First-principles data

When an In atom (neighbours O at 2.11, 2.14 and 2.19 Å; H at 1.91 Å; nearest metal Zn at 3.06 Å; 1.91 Å from the defect) with the most spin in its sphere at an O vacancy with one H 3.6 Å away (charge 0; as H on metal; the missing O was bonded to 3 In; the metals nearest to the vacant site are In at 2.0 Å, In at 2.0 Å, In at 2.7 Å, In at 3.4 Å and In at 3.5 Å) in indium zinc oxide (amorphous, 2 In per 1 Zn) is calculated with LAK on r2SCAN geometries (remark: not checked against measurements; a learned potential made the glass; it may ionize in a larger cell; the isotropic part lacks core polarization; this form is never the stable one in HSE06), the A_iso(¹¹⁵In) is 2535 MHz, the smallest-magnitude principal value of the ¹¹⁵In hyperfine tensor is 2443 MHz, the ¹¹⁵In hyperfine interaction along the principal axis of second-strongest coupling is 2447 MHz and the ¹¹⁵In hyperfine coupling tensor principal component (largest in magnitude) is 2716 MHz.